According to r²SCAN+rVV10, Cu2GeMgSe4 (Pmn21) has a formation energy with respect to competing phases of 27 meV atom⁻¹. At the r²SCAN+rVV10 level, Cr2Se5W (P-3) shows a formation energy with respect to competing phases of 36 meV atom⁻¹ and a density of states at the Fermi level of 0.13 per eV per atom. At the r²SCAN level, CrGeTi (P-62m) shows a formation energy with respect to competing phases of 8 meV atom⁻¹ and a density of states at the Fermi level of 0.42 per eV per atom. At the r²SCAN+rVV10 level, CdCs2I6Sr (P-3m1) shows a formation energy with respect to competing phases of 27 meV atom⁻¹. At the r²SCAN+rVV10 level, FeNb3Se8 (P-3m1) shows a formation energy with respect to competing phases of 67 meV atom⁻¹ and a density of states at the Fermi level of 0.46 per eV per atom. According to r²SCAN, HP-Bi2O3 (P31c) has a formation energy with respect to competing phases of 35 meV atom⁻¹. According to r²SCAN, Al2B2N4OZn (P21) has a formation energy with respect to competing phases of 56 meV atom⁻¹. According to r²SCAN, CoFeNb2 (C2/m) has a formation energy with respect to competing phases of 48 meV atom⁻¹, a cohesive energy of the solid of 5.63 eV per atom and a density of states at the Fermi level of 0.74 per eV per atom. According to r²SCAN, Ag5Au3Si2 (Pmma) has a formation energy with respect to competing phases of 25 meV atom⁻¹ and a density of states at the Fermi level of 0.23 per eV per atom. According to r²SCAN, F7Sr2Y (Cm) has a formation energy with respect to competing phases of -5 meV atom⁻¹. At the r²SCAN level, F15H2NORb4Ti2 (P1) shows a formation energy with respect to competing phases of 19 meV atom⁻¹. According to r²SCAN, N4Y5 (C2/m) has a formation energy with respect to competing phases of 20 meV atom⁻¹, a cohesive energy of the solid of 6.14 eV per atom and a density of states at the Fermi level of 0.22 per eV per atom. At the r²SCAN level, Ge2Mn3SnTi3 (P-62m) shows a formation energy with respect to competing phases of 42 meV atom⁻¹ and a density of states at the Fermi level of 0.31 per eV per atom. At the r²SCAN level, CaMg3Nb5 (P4/nmm) shows a formation energy with respect to competing phases of 54 meV atom⁻¹ and a density of states at the Fermi level of 1.02 per eV per atom. At the r²SCAN level, Cu2Ga5NO2 (Cc) shows a formation energy with respect to competing phases of 56 meV atom⁻¹ and a density of states at the Fermi level of 0.09 per eV per atom. According to r²SCAN, Mn2Ti3N5 (P4/mmm) has a formation energy with respect to competing phases of 5 meV atom⁻¹ and a density of states at the Fermi level of 0.39 per eV per atom.